Simulation summary

compound & case & theory & atomic-sphere magnetic moment of the SiCl3 group at t = 20.59 fs [Bohr magnetons] & atomic-sphere magnetic moment of the SiCl3 group at t = 44.79 fs [Bohr magnetons] & atomic-sphere magnetic moment of the SiCl3 group at t = 73.39 fs [Bohr magnetons] & atomic-sphere magnetic moment of the SiCl3 group at t = 112.99 fs [Bohr magnetons] & atomic-sphere magnetic moment of the SiCl3 group at t = 189.99 fs [Bohr magnetons] \\
\hline
slab of Si(100)-(2×1) with each dimer atom capped by one H and HCl subsequently added at an areal density of 3.4 nm⁻² & recoil ejection of SiCl3 from the surface, recoil: 4.373 eV to whole SiCl3, direction: outward normal, surface attachment: 1 Si-Si bond, depth of group's Si below highest atom: 1.19 Å, cell: 1.18 nm², temperature: 0 K, one trajectory & r²SCAN molecular dynamics & 0.00 & 0.00 & 0.00 & 0.00 & 0.51 \\